Calculated properties

* rhombohedral YOF [R-3m]: a fit to the RPA's screening (on r2SCAN's bands) inverse range of the screening 1.46 Å⁻¹
* Hg2La [P6/mmm, no. 191]: DFT (r2SCAN) magnetic moment 0.07 μB per atom
* Ti8Li5O16 [R-3m, no. 166]: DFT (r2SCAN) volume 10.1 Å³ per atom
* VLiK2O4 [P21, no. 4]: Boltzmann equation in r2SCAN mean width of the phonons, as a share of their frequency, at 300 K by the Boltzmann equation in r2SCAN 13.40 %
* MgGaSiAs3 [C2221]: r2SCAN+rVV10 formation energy -0.40 eV per atom
* Al2Cs2GeTeO9 [P21/m, no. 11]: hybrid DFT (HSE06) volume 15.5 Å³ per atom
* Mo4Ta2C3N3 [Amm2, no. 38]: Ziman's formula (on r2SCAN's electron-phonon coupling, with PBEsol's spin-orbit correction) rise of the phonon-limited resistivity with temperature at 300 K in r2SCAN, with any correction for spin-orbit coupling 0.473 % per K
* Ti3Mg2Lu2CaO12 [I41/acd, no. 142]: DFT (r2SCAN) shear modulus 71 GPa, Young's modulus 184 GPa